DFT results

## InAlPSb (R3m)
PBEsol+D3(BJ) results
density of states N(E) averaged over approximately EF ± 0.2 eV: 0.418 states/eV per atom

## AuInSSe (R3m), at 6 GPa
PBE results
density of states N(E) averaged over approximately EF ± 0.2 eV: 0.438 states/eV per atom
mean magnitude of the group velocity on the Fermi surface: 5.680 10⁵ m/s

## TaWSe4, sheet, +0.75% biaxial strain in its plane
LDA results
density of states N(E) averaged over approximately EF ± 0.2 eV: 0.546 states/eV per atom

## ordered Cd0.75Hg0.25Se (R-3m)
AM05 results
remark: doubtful
density of states N(E) averaged over approximately EF ± 0.2 eV: 0.410 states/eV per atom